When Ag<sub>2</sub>IrMg<sub>6</sub> (P-3m1) is calculated with DFT (r2SCAN), the nearest-neighbour Mg–Ir distance is 2.62 Å and the nearest-neighbour Mg–Ag distance is 2.76 Å.